formula	theory	remark	result
Pt₂Ge(101̄0) (P6̄2m)/Pd₄S(100) (P4̄2₁c) stack	r2SCAN+rVV10	-	ideal work of separation 3.23 J m⁻²; shortest interatomic distance across the interface 2.39 Å; contact potential difference V_CPD 0.227 eV
TaN(100) (Fm3̄m)/AcH₂(111) (Fm3̄m) stack	r2SCAN+rVV10	-	ideal work of separation 1.73 J m⁻²; shortest interatomic distance across the interface 2.00 Å; contact potential difference V_CPD 1.10 eV
Gd₂BiO₂(101) (I4/mmm)/ScAl₃(110) (Pm3̄m) stack	r2SCAN+rVV10	-	ideal work of separation 1.41 J m⁻²; shortest interatomic distance across the interface 1.87 Å; contact potential difference V_CPD 0.462 eV
SrMg(110) (Pm3̄m)/Ta₂C(011̄1) (P3̄m1) stack	r2SCAN+rVV10	-	ideal work of separation 1.87 J m⁻²; shortest interatomic distance across the interface 2.26 Å; contact potential difference V_CPD -1.62 eV
BaTiO₃(100) (P4mm)/CaS(100) (Fm3̄m) stack	r2SCAN+rVV10	-	ideal work of separation 1.78 J m⁻²; shortest interatomic distance across the interface 2.43 Å; interfacial dipole 0.351 eV
YScO₃(100) (Pnma)/YFeO₃(100) (Pnma) stack	r2SCAN+rVV10	-	ideal work of separation 3.15 J m⁻²; shortest interatomic distance across the interface 2.03 Å; interfacial dipole -0.310 eV
Rh(111) (Fm3̄m)/LaOS(110) (Cmce) stack	r2SCAN+rVV10	this method failed a lab check: work of separation	ideal work of separation 1.52 J m⁻²
I4/mcm Mo5Si3(110) on P41212 TeO2(110)	r2SCAN+rVV10	this method failed a lab check: work of separation	ideal work of separation 2.77 J m⁻²
Au(111) (Fm3̄m)/Si₃Ge(210) (P4̄m2) [diamond structure (310)] stack, coincidence cell 2	r2SCAN+rVV10	this method failed a lab check: work of separation	ideal work of separation 2.22 J m⁻²
I-42d CuGaS2(110) on C2221 BaNb2O6(010)	r2SCAN+rVV10	-	ideal work of separation 0.795 J m⁻²; shortest interatomic distance across the interface 1.90 Å; interfacial dipole 1.53 eV
CoPt(101) (P4/mmm)/Hf₂S(0001) (P6₃/mmc) stack	r2SCAN+rVV10	-	ideal work of separation 5.01 J m⁻²; shortest interatomic distance across the interface 2.57 Å; contact potential difference V_CPD 0.804 eV
Bi(0001) on BaO(110) (rock salt structure)	r2SCAN+rVV10	this method failed a lab check: a work of adhesion's change between two substrates	ideal work of separation 0.660 J m⁻²; work of adhesion (limited to the metal's work of cohesion) 0.622 J m⁻²; wetting angle 0 °
MoP(0001) (P6̄m2)/Sm(0001) (P6₃/mmc) stack	r2SCAN+rVV10	-	ideal work of separation 3.80 J m⁻²; shortest interatomic distance across the interface 2.67 Å; contact potential difference V_CPD 2.50 eV
Ba₂CaWO₆(001) (I4/m)/Li₃NbO₄(100) (I4̄3m) stack	r2SCAN+rVV10	-	ideal work of separation 1.50 J m⁻²; shortest interatomic distance across the interface 2.09 Å; interfacial dipole -0.588 eV
Al₅C₃N(0001) (P6₃/mmc)/ZnO(0001)B (P6₃mc) stack, coincidence cell 2	r2SCAN+rVV10	-	ideal work of separation 2.48 J m⁻²; shortest interatomic distance across the interface 1.82 Å; interfacial dipole -1.72 eV
NbN(101̄0) (P6̄m2)/Ba₃V₂O₈(0001) (R3̄m) stack, coincidence cell 2	r2SCAN+rVV10	this method failed a lab check: work of separation	ideal work of separation 0.382 J m⁻²
interface between Ta(110) and anatase-type TiO₂(001)	r2SCAN+rVV10	this method failed a lab check: a work of adhesion's change between two substrates	ideal work of separation 2.81 J m⁻²; work of adhesion (limited to the metal's work of cohesion) 2.81 J m⁻²; wetting angle 91.0 °
Cr₃C₂(001) (Pnma)/Mg(0001) (P6₃/mmc) stack	r2SCAN+rVV10	-	ideal work of separation 2.45 J m⁻²; shortest interatomic distance across the interface 2.54 Å; contact potential difference V_CPD 0.970 eV
AlGaN₂(010) (Pmc2₁) [wurtzite (10-10)]/MgAl₂C₂(101̄1) (P3̄m1) stack	r2SCAN+rVV10	-	ideal work of separation 1.48 J m⁻²; shortest interatomic distance across the interface 1.92 Å; interfacial dipole 0.420 eV
Pt₃Ge₂(100) (Pnma)/NbB(010) (Cmcm) stack	r2SCAN+rVV10	-	ideal work of separation 4.73 J m⁻²; shortest interatomic distance across the interface 2.33 Å; contact potential difference V_CPD 0.936 eV
P213 PdGa(100) on Pnma TiSi(210)	r2SCAN+rVV10	-	ideal work of separation 2.44 J m⁻²; shortest interatomic distance across the interface 2.48 Å; contact potential difference V_CPD 0.118 eV
ZnO(0001)B (P6₃mc)/HfSe₂(0001) (P3̄m1) stack, coincidence cell 2	r2SCAN+rVV10	-	ideal work of separation 0.627 J m⁻²; shortest interatomic distance across the interface 2.39 Å
ZnCr₂O₄(110) (Fd3̄m)/AlAs(110) (F4̄3m) stack	r2SCAN+rVV10	-	ideal work of separation 1.91 J m⁻²; shortest interatomic distance across the interface 1.81 Å; interfacial dipole -0.489 eV
ZrTe₃(001) (P2₁/m)/Ta(110) (Im3̄m) stack	r2SCAN+rVV10	-	ideal work of separation 1.91 J m⁻²; shortest interatomic distance across the interface 2.78 Å; contact potential difference V_CPD -0.0375 eV